First-principles data

amorphous In2O3, In atom (bonded to 5 O; 2.52 Å from the defect) at an O vacancy with one H 2.6 Å away (charge -1; as H on metal; the missing O was bonded to 4 In; the metals nearest to the vacant site are In at 1.8 Å, In at 2.1 Å, In at 2.3 Å, In at 3.0 Å and In at 3.9 Å) by r²SCAN (remark: not checked against measurements; a learned potential made the glass; it may ionize in a larger cell; metals trap two of the electrons, and in HSE06 such forms are almost never as stable as charge +1; without the cell's charged background, about 0.2 eV higher per unit of positive charge; with the core hole its sign may differ) -> In 1s binding energy shift without final-state effects, relative to the In average in the defect-free film 0.41 eV, In 1s binding energy shift without final-state effects, relative to the same atom in the absence of the defect 0.13 eV
In-Ga-Zn oxide (amorphous, 2:3:1 metal atomic ratio), In atom (with a share of the trapped electrons; neighbours O at 2.05, 2.16, 2.27 and 2.29 Å; nearest metal Ga at 2.57 Å; 3.15 Å from the defect) at interstitial H (charge -1; as a hydroxyl; nearest metals Ga at 2.3 Å, Zn at 2.5 Å, Zn at 2.8 Å, Ga at 2.9 Å and In at 2.9 Å) by r²SCAN (remark: not checked against measurements; a learned potential made the glass; it may ionize in a larger cell; metals trap two of the electrons, and in HSE06 such forms are almost never as stable as charge +1; without the cell's charged background, about 0.2 eV higher per unit of positive charge; with the core hole its sign may differ) -> In 1s binding energy shift without final-state effects, relative to the In average in the defect-free film -0.45 eV, In 1s binding energy shift without final-state effects, relative to the same atom in the absence of the defect -0.17 eV
amorphous In-Zn oxide (In:Zn = 5:1), In atom (bonded to 5 O; to 6 O without the defect; 2.38 Å from the defect) at an O vacancy (charge +2; the missing O was bonded to 3 In; nearest metals In at 2.3 Å, In at 2.4 Å, In at 2.4 Å, In at 3.2 Å and In at 3.5 Å) by r²SCAN (remark: not checked against measurements; a learned potential made the glass; without the cell's charged background, about 0.2 eV higher per unit of positive charge; with the core hole its sign may differ) -> In 1s binding energy shift without final-state effects, relative to the In average in the defect-free film 0.05 eV, In 1s binding energy shift without final-state effects, relative to the same atom in the absence of the defect 0.47 eV
a-InGaO (In:Ga = 3:1), In atom (bonded to 6 O; 2.61 Å from the defect) at interstitial H (charge +1; as a hydroxyl; nearest metals Ga at 2.4 Å, In at 2.6 Å, In at 2.7 Å, In at 2.9 Å and In at 3.1 Å) by r²SCAN (remark: not checked against measurements; a learned potential made the glass; without the cell's charged background, about 0.2 eV higher per unit of positive charge; with the core hole its sign may differ) -> In 1s binding energy shift without final-state effects, relative to the In average in the defect-free film -0.03 eV, In 1s binding energy shift without final-state effects, relative to the same atom in the absence of the defect 0.01 eV
a-InGaO (In:Ga = 2:1), In atom (bonded to 6 O; 3.78 Å from the defect) at an O vacancy (charge +2; the missing O was bonded to 3 In; nearest metals In at 1.8 Å, In at 2.1 Å, In at 2.5 Å, In at 3.3 Å and Ga at 3.3 Å) by r²SCAN (remark: not checked against measurements; a learned potential made the glass; includes a lasting rearrangement of the glass; without the cell's charged background, about 0.2 eV higher per unit of positive charge; with the core hole its sign may differ) -> In 1s binding energy shift without final-state effects, relative to the In average in the defect-free film -0.12 eV, In 1s binding energy shift without final-state effects, relative to the same atom in the absence of the defect -0.38 eV
In-Ga-Zn oxide (amorphous, 2:1:2 metal atomic ratio), In atom (bonded to 5 O; 3.13 Å from the defect) at interstitial H (charge -1; as H on metal; nearest metals Ga at 1.6 Å, Ga at 1.9 Å, Zn at 3.1 Å, In at 3.1 Å and Ga at 3.4 Å) by r²SCAN (remark: not checked against measurements; a learned potential made the glass; usually not the lowest form at this charge; includes a lasting rearrangement of the glass; without the cell's charged background, about 0.2 eV higher per unit of positive charge; with the core hole its sign may differ) -> In 1s binding energy shift without final-state effects, relative to the In average in the defect-free film 0.08 eV, In 1s binding energy shift without final-state effects, relative to the same atom in the absence of the defect -0.03 eV
In-Ga-Zn oxide (amorphous, 2:1:3 metal atomic ratio), In atom (bonded to 6 O; 3.98 Å from the defect) at an O vacancy (charge +2; the missing O was bonded to 3 In and 1 Ga; nearest metals In at 2.2 Å, In at 2.3 Å, In at 2.5 Å, Ga at 2.6 Å and Ga at 3.1 Å) by r²SCAN (remark: not checked against measurements; a learned potential made the glass; without the cell's charged background, about 0.2 eV higher per unit of positive charge; with the core hole its sign may differ) -> In 1s binding energy shift without final-state effects, relative to the In average in the defect-free film 0.10 eV, In 1s binding energy shift without final-state effects, relative to the same atom in the absence of the defect -0.03 eV
In-Ga-Zn oxide (amorphous, 3:2:1 metal atomic ratio), In atom (bonded to 6 O; 3.91 Å from the defect) at an O vacancy holding one H (charge -1; as H on metal; the missing O was bonded to 2 In and 1 Ga; nearest metals Ga at 1.9 Å, In at 2.3 Å, In at 2.3 Å, In at 3.3 Å and In at 3.5 Å) by r²SCAN (remark: not checked against measurements; a learned potential made the glass; it may ionize in a larger cell; metals trap two of the electrons, and in HSE06 such forms are almost never as stable as charge +1; without the cell's charged background, about 0.2 eV higher per unit of positive charge; with the core hole its sign may differ) -> In 1s binding energy shift without final-state effects, relative to the In average in the defect-free film -0.16 eV, In 1s binding energy shift without final-state effects, relative to the same atom in the absence of the defect 0.08 eV
a-InZnO (In:Zn = 2:1), In atom (bonded to 6 O; 3.87 Å from the defect) at an O vacancy with one H 3.8 Å away (charge -1; as H on metal; the missing O was bonded to 3 In and 1 Zn; the metals nearest to the vacant site are Zn at 1.8 Å, In at 1.8 Å, In at 2.2 Å, Zn at 2.9 Å and In at 3.2 Å) by r²SCAN (remark: not checked against measurements; a learned potential made the glass; it may ionize in a larger cell; metals trap two of the electrons, and in HSE06 such forms are almost never as stable as charge +1; without the cell's charged background, about 0.2 eV higher per unit of positive charge; with the core hole its sign may differ) -> In 1s binding energy shift without final-state effects, relative to the In average in the defect-free film -0.29 eV, In 1s binding energy shift without final-state effects, relative to the same atom in the absence of the defect 0.15 eV
In-Ga-Zn oxide (amorphous, 3:1:1 metal atomic ratio), In atom (bonded to 6 O; 3.53 Å from the defect) at an O vacancy holding two H (charge 0; as two H on metals; the missing O was bonded to 4 In; nearest metals In at 2.1 Å, In at 2.2 Å, In at 2.4 Å, In at 2.6 Å and In at 3.8 Å) by r²SCAN (remark: not checked against measurements; a learned potential made the glass; the structure isn't a minimum in HSE06; with the core hole its sign may differ) -> In 1s binding energy shift without final-state effects, relative to the In average in the defect-free film -0.23 eV, In 1s binding energy shift without final-state effects, relative to the same atom in the absence of the defect -0.04 eV
In-Ga-Zn oxide (amorphous, 4:1:1 metal atomic ratio), In atom (bonded to 5 O; 3.27 Å from the defect) at an O vacancy holding one H (charge +1; as H on metal; the missing O was bonded to 2 In and 1 Ga; nearest metals Ga at 1.7 Å, In at 2.4 Å, In at 2.6 Å, In at 3.3 Å and In at 3.6 Å) by r²SCAN (remark: not checked against measurements; a learned potential made the glass; without the cell's charged background, about 0.2 eV higher per unit of positive charge; with the core hole its sign may differ) -> In 1s binding energy shift without final-state effects, relative to the In average in the defect-free film -0.12 eV, In 1s binding energy shift without final-state effects, relative to the same atom in the absence of the defect -0.02 eV